Calculated properties

Compound; Space group; Case; Method; Remark; Result
B6Fe21Mn2; No. 225; (111) surface; r2SCAN; on (111), with the saddle 0.29 eV below the gas; H2 dissociation barrier starting from the gas-phase molecule at the r2SCAN level 0 eV
Mg2NSb; No. 194; (0001) surface; r2SCAN; on the Mg side of (0001), nearest to Mg; "H2 dissociation barrier starting from the gas-phase molecule at the r2SCAN level 1.137 eV; dissociative chemisorption energy of H2 with fragments on neighbouring sites at the r²SCAN level -0.19 eV; E_TS for H2 dissociation in r2SCAN 1.14 eV"
Ge10Sc11; No. 139; (101) surface; r2SCAN; on the ScGe side of (101), with the saddle 0.17 eV below the gas; H2 dissociation barrier starting from the gas-phase molecule at the r2SCAN level 0 eV
tetragonal Be12Ti; -; (101) surface; r2SCAN; on the first side of (101), with the saddle 0.24 eV below the gas; H2 dissociation barrier starting from the gas-phase molecule at the r2SCAN level 0 eV
Sb3Sc10Sn3; No. 189; (0001) surface; r2SCAN; on the Sc side of (0001), with the saddle 0.19 eV below the gas; H2 dissociation barrier starting from the gas-phase molecule at the r2SCAN level 0 eV
GaInSnTe; No. 9; (010) surface; r2SCAN; on (010), next to In and Sn; "H2 dissociation barrier starting from the gas-phase molecule at the r2SCAN level 0.82 eV; E_TS for H2 dissociation in r2SCAN 0.82 eV; dissociative chemisorption energy of H2 with fragments on neighbouring sites at the r²SCAN level -0.08 eV"
CdHgSeTe; No. 160; (11-20) surface; r2SCAN; on (11−20), next to Hg and Se; "H2 dissociation barrier starting from the gas-phase molecule at the r2SCAN level 1.062 eV; dissociative chemisorption energy of H2 with fragments on neighbouring sites at the r²SCAN level 0.57 eV; E_TS for H2 dissociation in r2SCAN 1.06 eV"
SrMg6Sn2; P4/mmm; (112) surface; r2SCAN; on (112), next to Mg, Sn and Sr; "H2 dissociation barrier starting from the gas-phase molecule at the r2SCAN level 0.52 eV; dissociation barrier of adsorbed H2 (r2SCAN) 0.62 eV; E_TS for H2 dissociation in r2SCAN 0.52 eV; dissociative chemisorption energy of H2 with fragments on neighbouring sites at the r²SCAN level -0.06 eV"
Pb3Ti2O7; Cmc21; (100) surface; r2SCAN; on (100), nearest to O; "H2 dissociation barrier starting from the gas-phase molecule at the r2SCAN level 0.752 eV; E_TS for H2 dissociation in r2SCAN 0.75 eV"
Ti4Fe2As3; Amm2; (131) surface; r2SCAN; on the FeAs side of (131), with the saddle 0.33 eV below the gas; H2 dissociation barrier starting from the gas-phase molecule at the r2SCAN level 0 eV
In3N2Y9; No. 164; (0001) surface; the study of a molecule's splitting in DFT (r2SCAN, on a path from the gas that only a learned potential relaxed); on (0001); H2 dissociation barrier starting from the gas-phase molecule at the r2SCAN level 0 eV
Au7Cs4Sn2; No. 166; (0001) surface; r2SCAN; on (0001), next to Au and Sn; "H2 dissociation barrier starting from the gas-phase molecule at the r2SCAN level 1.595 eV; dissociative chemisorption energy of H2 with fragments on neighbouring sites at the r²SCAN level 0.67 eV; E_TS for H2 dissociation in r2SCAN 1.60 eV"
CoLiSiTi; No. 216; (110) surface; r2SCAN; on (110), nearest to Li and Ti; H2 dissociation barrier starting from the gas-phase molecule at the r2SCAN level 0.046 eV
Mg2Pd4CdTl; Pbam; (201) surface; r2SCAN; on (201), next to Pd; "H2 dissociation barrier starting from the gas-phase molecule at the r2SCAN level 0.118 eV; dissociative chemisorption energy of H2 with fragments on neighbouring sites at the r²SCAN level -0.64 eV; E_TS for H2 dissociation in r2SCAN 0.12 eV"
Mn7GeN2; P4/mmm; (001) surface; r2SCAN; on the Mn2N side of (001), next to Mn; "H2 dissociation barrier starting from the gas-phase molecule at the r2SCAN level 0.672 eV; dissociative chemisorption energy of H2 with fragments on neighbouring sites at the r²SCAN level 0.14 eV; E_TS for H2 dissociation in r2SCAN 0.67 eV"
Lu3Tl; P63/mmc; (0001) surface; r2SCAN; on (0001), with the saddle 0.05 eV below the gas; H2 dissociation barrier starting from the gas-phase molecule at the r2SCAN level 0 eV
Mg5Sc7; No. 8; (20-1) surface; r2SCAN; on the Mg side of (20−1), with the saddle 0.22 eV below the gas; H2 dissociation barrier starting from the gas-phase molecule at the r2SCAN level 0 eV
Ra5YO6; C2/m; (131) surface; r2SCAN; on (131), next to O and Ra; "H2 dissociation barrier starting from the gas-phase molecule at the r2SCAN level 0.181 eV; dissociative chemisorption energy of H2 with fragments on neighbouring sites at the r²SCAN level -0.05 eV; E_TS for H2 dissociation in r2SCAN 0.18 eV"
O9Sr2Ta5; No. 123; (001) surface; r2SCAN; on the Sr side of (001), nearest to Sr; "H2 dissociation barrier starting from the gas-phase molecule at the r2SCAN level 0.091 eV; E_TS for H2 dissociation in r2SCAN 0.09 eV"
AsPd2Sn; No. 14; (210) surface; r2SCAN; on (210), next to Pd; "H2 dissociation barrier starting from the gas-phase molecule at the r2SCAN level 0.74 eV; dissociative chemisorption energy of H2 with fragments on neighbouring sites at the r²SCAN level 0.33 eV; E_TS for H2 dissociation in r2SCAN 0.74 eV"
GeRhZr; No. 62; (101) surface; the study of a molecule's splitting in DFT (r2SCAN, on a path from the gas that only a learned potential relaxed); on (101); H2 dissociation barrier starting from the gas-phase molecule at the r2SCAN level 0 eV
MnAl2; P4/mmm; (001) surface; r2SCAN; on (001), nearest to Al; "H2 dissociation barrier starting from the gas-phase molecule at the r2SCAN level 0.45 eV; E_TS for H2 dissociation in r2SCAN 0.45 eV"
CoCuLi2O4; No. 10; (111) surface; r2SCAN; on (111), next to Co and O; "H2 dissociation barrier starting from the gas-phase molecule at the r2SCAN level 0.22 eV; dissociation barrier of adsorbed H2 (r2SCAN) 0.33 eV; E_TS for H2 dissociation in r2SCAN 0.22 eV; dissociative chemisorption energy of H2 with fragments on neighbouring sites at the r²SCAN level -0.69 eV"
Sc3AsTe2; R-3m; (01-12) surface; r2SCAN; on (01−12), next to Sc; "H2 dissociation barrier starting from the gas-phase molecule at the r2SCAN level 0.3 eV; dissociation barrier of adsorbed H2 (r2SCAN) 0.49 eV; E_TS for H2 dissociation in r2SCAN 0.30 eV; dissociative chemisorption energy of H2 with fragments on neighbouring sites at the r²SCAN level -0.15 eV"
RhSn3; No. 64; (100) surface; r2SCAN; on (100), next to Sn; "H2 dissociation barrier starting from the gas-phase molecule at the r2SCAN level 0.763 eV; dissociative chemisorption energy of H2 with fragments on neighbouring sites at the r²SCAN level 0.31 eV; E_TS for H2 dissociation in r2SCAN 0.76 eV"
Zr4Zn2O; C2/m; (31-1) surface; r2SCAN; on (31−1), with the saddle 0.40 eV below the gas; H2 dissociation barrier starting from the gas-phase molecule at the r2SCAN level 0 eV
β-PbO; Pbcm; (100) surface; r2SCAN; on (100), nearest to O and Pb; "H2 dissociation barrier starting from the gas-phase molecule at the r2SCAN level 1.301 eV; dissociative chemisorption energy of H2 with fragments on neighbouring sites at the r²SCAN level 1.30 eV; E_TS for H2 dissociation in r2SCAN 1.30 eV"
Sc2Mg2Co; I4/mmm; (001) surface; r2SCAN; on (001), nearest to Mg; "H2 dissociation barrier starting from the gas-phase molecule at the r2SCAN level 0.89 eV; E_TS for H2 dissociation in r2SCAN 0.89 eV"
Al8Cu4Nd; No. 139; (100) surface; r2SCAN; on the Al side of (100), next to Al and Cu; "H2 dissociation barrier starting from the gas-phase molecule at the r2SCAN level 0.428 eV; dissociative chemisorption energy of H2 with fragments on neighbouring sites at the r²SCAN level -0.53 eV; E_TS for H2 dissociation in r2SCAN 0.43 eV"
S2TeZn3; No. 9; (010) surface; r2SCAN; on (010), next to S and Zn; "H2 dissociation barrier starting from the gas-phase molecule at the r2SCAN level 1.214 eV; dissociative chemisorption energy of H2 with fragments on neighbouring sites at the r²SCAN level 0.77 eV; E_TS for H2 dissociation in r2SCAN 1.21 eV"
Y3In5; Cmcm; (111) surface; r2SCAN; on (111), with the saddle 0.08 eV below the gas; H2 dissociation barrier starting from the gas-phase molecule at the r2SCAN level 0 eV
AlInSb2; No. 122; (110) surface; r2SCAN; on (110), next to Al and Sb; "H2 dissociation barrier starting from the gas-phase molecule at the r2SCAN level 0.951 eV; dissociative chemisorption energy of H2 with fragments on neighbouring sites at the r²SCAN level 0.34 eV; E_TS for H2 dissociation in r2SCAN 0.95 eV"